Simulation summary

K₇Au₅Sb₄O₁₆ [P2, monoclinic] by HSE06 hybrid DFT → mean electron mass 0.56 m_e
MgAgScSe3 [Cm], on the lattice of MgAgGaSe3 by rSCAN → mean electron mass 1.65 m_e
Ag₂CuPO₄ [P1, triclinic] by LAK → mean electron mass 0.86 m_e
rhombohedral BFO, under biaxial strain of +1% in the (112̄0) plane by HISS → mean electron mass 1.78 m_e
KTlCdSnTe₄ [I222, orthorhombic] by DFT (PBEsol) (remark: doubtful) → mean electron mass 0.25 m_e
C₁₀H₆S₂ [P1̄, triclinic] by HSE06+D3 → mean electron mass 1.54 m_e
Na₂ThSb₂ [P3̄m1, trigonal] by r2SCAN+SOC → mean electron mass 0.66 m_e
Sr3Sb2O8 [R-3m], +2% biaxial strain in the (0001) plane, other dimensions held by r2SCAN meta-GGA → mean electron mass 0.40 m_e